Q: What does PET-MAD-S 1.6 (machine-learned potential) give for Ta3Al5 (Pmmm, #47) (+4.5% shear strain between [010] and [001])?
A: The energy relative to the unstrained cell is 9.037 meV/atom and the shear stress is 3.908 GPa.